DFT results

Within r2SCAN on r2SCAN+rVV10 geometries, a surface Ni atom (bonded to 6 Al and 4 Ni, and to C of the adsorbate; level with the adsorbate-free surface's top heavy atom; one of 2 alike) beside intact adsorbed W(CO)6 on NiAl(110) (clean surface) (adsorbed at a surface density of 1.08 × 10¹⁴ per cm²) (remark: at best metastable, as a reacted form is lower) is found to have a ground-state partial charge on Ni from Bader analysis of -1.22 e and a QTAIM charge of Ni in the presence of the core hole, including the hole's charge of -0.57 e.